Simulation summary

Q: What does HSE06 give for the V2MoAu(1 1 0) surface in #123 (6.6 Å slab)?
A: The vacuum work function is 4.6 eV.

Task: estimate the r2SCAN+rVV10 result for YScCSe in #160.
Answer: CBM effective mass 0.30 m0

Q: What does PET-OMat-S (machine-learned potential) give for neutral N_P (next to 4 Al) in In2Al2NP3 in #156 (32-atom simulation cell, with respect to the elemental phases)?
A: The ΔE_f is 0.2 eV.

Task: estimate the r2SCAN result for Ga4N2PAs in #38.
Answer: lattice constant a 3.563 Å, length of lattice vector b 7.137 Å and lattice parameter c 10.03 Å

Q: What does HSE06 give for neutral Co_Sc in ScCo2NiC in #123 (30-atom simulation cell)?
A: The density of states N(E) averaged over approximately E_F ± 0.4 eV is 0.159 states/eV per atom, the spin polarization around the Fermi energy is -21.61 %, the cell spin magnetic moment is 24.45 μB and the maximum spin magnetic moment on a single atom is 2.348 μB.

Q: What does r2SCAN give for the VMo6(0001) surface in #166 (6.3 Å slab)?
A: The surface energy σ is 3.3 J/m^2.

Task: estimate the r2SCAN result for Sn_Ga in a sheet of GaSF (1/12 substitution) (remark: doubtful).
Answer: ionization potential 6.6 eV

Task: estimate the PBEsol result for the Nb2Au(1 0 0) surface in #129 (10.1 Å slab).
Answer: surface energy σ 2.4 J/m^2